First-principles data

Crystal, Symmetry, System, Method, Remark, Result
HfZrO4, Pc, "N on O's site next to Sr on Hf's site, polar orthorhombic phase, Hf and Zr in alternate (001) planes, charge +1, on the O site with 2 Hf at 2.04 to 2.13 Å and 1 Zr at 2.17 Å", r2SCAN, -, net Bader charge of one oxygen atom located 3.0 Å from the centre of the defect -1.33 e; net Bader charge of one hafnium atom located 3.0 Å from the centre of the defect 2.60 e; mean Bader charge on 2 O atoms at 3.2 Å from the defect centre -1.35 e; mean Bader charge on 3 O atoms at 3.4 Å from the defect centre -1.33 e; net Bader charge of one hafnium atom located 3.4 Å from the centre of the defect 2.63 e; net Bader charge of one oxygen atom located 3.6 Å from the centre of the defect -1.33 e
hydroxylated α-cristobalite SiO2(101) with 4.9 single silanols per nm², -, "reaction O-SbCl2* + H2O → O-SbCl(OH)* + HCl (co-reactant's ligand exchange; following O-H* + SbCl3 → O-SbCl2* + HCl; the grafted Sb is bonded to one O of the surface), periodic surface cell, 1.63 nm²", r2SCAN+rVV10, not checked against measurements, "reactant adsorption energy (negative if bound) -0.78 eV; energy change on going from the separated reactants to the separated products 0.43 eV; energy of the separated products relative to the separated reactants, at the best site found 0.31 eV; energy change from separated reactants to products still adsorbed on the surface -0.01 eV; product desorption energy 0.44 eV"
interstitial O near the interface of amorphous HfO2 on amorphous InGa3Zn2O8, -, "5.9 Å into the amorphous InGa3Zn2O8 from interface 1, bonded to 1 Ga + 1 O + 1 Zn at charge 0, bonded to 3 Ga at charge -2", HSE06, one site in one model; includes a wider rearrangement of the stack; not converged with the cell's size; its depth differs with its charge; this method missed its lab check, "0/-2 CTL referenced to the VBM of amorphous InGa3Zn2O8 1.80 eV; thermodynamic transition level (0/-2), energy below the conduction band minimum of amorphous InGa3Zn2O8 1.06 eV; 0/-2 CTL referenced to the VBM of amorphous HfO2 1.42 eV; thermodynamic transition level (0/-2), energy below the conduction band minimum of amorphous HfO2 4.14 eV"
B1 PbSe, -, "interstitial Mn, chemical potentials referenced to the elemental phases", rev-vdW-DF2 with HSE06 band edges, a lower state may be missing; not checked against measurements, defect formation energy at mid-gap 0.78 eV; defect charge state q (E_F at midgap) 2 e
rutile SnO2, -, "substitutional Pd on the Sn site, total spin moment of 1 μB in the +1 charge state and 0 μB in the 0 charge state", DD-r2SCAN, such values missed their lab check, "vertical optical emission energy, conduction band to defect, charge +1 before capture 2.04 eV; E_abs for hole photoemission to the valence band from q = +1 (vertical) 1.95 eV"
gallium arsenide (GaAs), -, "substitutional Mn on the Ga site, charge -1, spin 5/2, about Td symmetry, nucleus: Ga with 4 As at 2.42 to 2.47 Å, 4.02 Å from the atom with the most spin, mean of 12 alike", PBEsol on HSE06 geometries, -, integrated spin magnetization in the atom's Voronoi volume 0.017 electrons
bare Ta(110), -, "surface Ta atom (bonded to H and 10 Ta; level with the adsorbate-free surface's top heavy atom; one of 2 alike) beside the adsorbed product of the step BH3 → BH2* + H*, coverage 0.81 per nm²", r2SCAN on r2SCAN+rVV10 geometries, the product may have lower forms, "ground-state QTAIM charge of Ta 0.09 e; Bader charge on Ta in the core-hole state, including the charge of the hole -0.61 e; initial-state Ta 4f7/2 CLS range over like atoms (max − min) 0.16 eV"
reaction of H3PO4 with Hf(OH)3–OHf(OH)3 (model compound for HfO2) that cleaves the Hf–O linkage in aqueous solution, -, "2 extra explicit H2O, [etchant] = 1 M, incoming ligand coordinates to the metal first", ωB97M-V/C-PCM//B3LYP-D4, "this method missed its lab check; the metal has fewer neighbors than in many solids, so may react far more easily than its film; the metal may hold too few waters; ωB97M-V's barriers on metals are below measured ones; forms with a further bridge, which can be much lower, were left out", Δ‡G at 25 °C (greatest increase from the reactants or any preceding local minimum) 56.0 kJ mol⁻¹; log10(k_Eyring/s⁻¹) per bond at 25 °C with 1 mol/L etchant 3.0
"SiH3CH3* → SiH2CH3* + H* on C-precovered, Si-terminated Mo3Si(110) (11.1 C/nm²)", -, cell cross-section 1.35 nm^2, r2SCAN+rVV10//rev-vdW-DF2, not checked against measurements; the surface itself rearranges; the layer rearranges into a lower form than its reference; an adsorbed state may be short-lived; it may split as it lands; the layer has a lower arrangement that the search missed; may include a further rebuilding of the surface, reaction energy for separately adsorbed reactants and products -0.83 eV
"third intermediate in the aqueous cleavage of the Si-Si bond of SiF2-Si on an edge of a ten-atom cage cut from silicon and capped with H, as on a (100) face (a cluster model of silicon) by water (helped by NH3)", -, "3 further explicit waters, etchant at 1 mol/L, associative path; at this point: with the bond broken and a new group on the center", ωB97M-V/SMD//B3LYP-D4, -, IAO partial charge of the central Si 1.65 e; IAO atomic charge on the departing Si atom -0.38 e; Si-O Wiberg bond order (new bond) 0.77
trigonal hafnium sulfide (HfS2), "P-3m1, trigonal", "1T, (0001)[-1100] shear, other stresses relaxed", r2SCAN+rVV10, "the indices depend on the axes' setting, which may be turned 180° about c from the usual one; on a k-mesh that may miss the band edges", calculated E_g at 0% strain in shear 1.32 eV; calculated E_g at 1.4% strain in shear 1.31 eV; calculated E_g at 3.5% strain in shear 1.30 eV; calculated E_g at 7% strain in shear 1.30 eV; calculated E_g at 10.5% strain in shear 1.33 eV; calculated E_g at 12.2% strain in shear 1.33 eV
amorphous In-Ga mixed oxide with a molar In-to-Ga ratio of 1:1, -, "O atom (bonded to 1 In and 2 Ga; 3.99 Å from the defect) at interstitial H (charge +1; as a hydroxyl; nearest metals In at 2.4 Å, Ga at 2.4 Å, Ga at 2.5 Å, In at 2.6 Å and In at 3.8 Å)", r2SCAN, such values missed their lab check; a learned potential made the glass, C_Q(¹⁷O) 6.10 MHz; asymmetry parameter of the nuclear quadrupole interaction 0.26